- pristine Ni(111), ordered monolayer of the carboxylic acid C3H6O2 (R-COOH → RCOO* + ½ H2, R = ethyl), surface density 5.5 molecules per nm², 2 in each cell: BEEF-vdW on rev-vdW-DF2 geometries (remark: not checked against measurements; uncertain by about 0.2 μB) Δμ_spin of the ferromagnetic slab (coated − uncoated) 0.2 μB per molecule